Calculated properties

- AlSbI₆ [C2/m]: r2SCAN+rVV10 hole effective mass m_h* at 20° from [001] 2.0 mₑ, hole effective mass along b 3.2 mₑ, hole mass 20° off the bc-plane normal 5.3 mₑ
- NaAlAs₂O₇ [P2₁/c]: DFT-r2SCAN effective mass of holes in the c direction 2.6 mₑ, hole effective mass along b 6.6 mₑ
- Rb₃KTl₂I₆ [C2/m]: r2SCAN+rVV10 hole mass 5° off the bc-plane normal 4.1 mₑ, hole effective mass along b 5.1 mₑ, hole effective mass m_h* at 5° from [001] 6.3 mₑ
- RbTlH₂Cl₄ [I422]: r2SCAN+rVV10 m_h (∥ ab) 1.0 mₑ, effective mass of holes in the c direction 0.60 mₑ
- In₂TeSe₂ [C2/m]: r2SCAN+rVV10 hole effective mass along b 0.16 mₑ, hole effective mass perpendicular to the ab plane 1.6 mₑ, a-axis hole mass m_h,a 9.8 mₑ
- Sc₂CBr₂ [P3̄m1]: r2SCAN+rVV10 m_h (∥ ab) 0.78 mₑ, effective mass of holes in the c direction 12 mₑ
- Bi₃CrSe₆ [P2₁/m]: r2SCAN+rVV10 a-axis hole mass m_h,a 0.56 mₑ, hole effective mass along b 1.1 mₑ
- KNaPb₂Br₆ [R3]: r2SCAN+rVV10 m_h (∥ ab) 0.61 mₑ, effective mass of holes in the c direction 0.63 mₑ